Computed values

HSE06+BSE gives LaO6PtSb (space group P312) (biaxially strained by -2.4% in the (10-10) plane) (remark: doubtful) a binding energy of the lowest direct exciton of 1.760 eV.
SevenNet-l3i5 (machine-learned potential) gives ordered Cd0.25Mg0.5Zn0.25S (space group P3m1) (30% unlike-species pairs, P3m1 ordering) a volume of 23 Å³/atom.